Simulation summary

Si(110) covered with hydrogen except at the reacting site, band of the wag of SiH2 bonded to Cl and Si (one mode per cell) at the reacting site before the step SiH2Cl* → SiH* + HCl(g) (at two bonded surface atoms (Si-SiH2Cl and Si-H)), 1.3 nm² cell
functional: rev-vdW-DF2
harmonic frequency ω: 775 1/cm